tetragonal ScRhCuSi2 (I-4m2), (100) face, d_slab = 5.7 Å
functional: HISS
calculated bandgap: 0.00 eV

ordered WSe0.5Te1.5, two-dimensional crystal
functional: DFT-LDA
density of states within about 0.4 eV of the Fermi energy: 0.236 states/eV per atom

triclinic Hf2TaS5Te (P1), substitutional Se on the S site (site 2 of 5), sublattice concentration 1/20
functional: HSE06+D3(BJ)
remark: doubtful: the cells may differ in a second way, such as a distortion that only some of them made, so their differences needn't come from the stated change
density of states within about 0.4 eV of the Fermi energy: 0.189 states/eV per atom

orthorhombic Ta6W5Ru (Immm), (001) face, d_slab = 6.8 Å
functional: r²SCAN
work function φ: 4.85 eV